We ran HSE06+D3(BJ)-ATM on rhombohedral KSbO₃ (R3̄, no. 148) ([0001]–[112̄0] shear strain: +4.5%) and found that its calculated Eg^dir is 4.391 eV.
We ran r2SCAN+D3(BJ) on trigonal ordered InSe₀.₅S₀.₅ (P3̄m1, no. 164) and found that its calculated Eg^dir is 0.965 eV.